Simulation summary

formula & system & functional & remark & ionization potential [eV] \\
\hline
Sb2Te5 & neutral Te vacancy (3-fold site) in a sheet, 35-atom cell & SOGGA & - & 4.68 \\
AsP5 & neutral P_As in a sheet, cell size N_atoms = 30 & r2SCAN & doubtful & 5.35 \\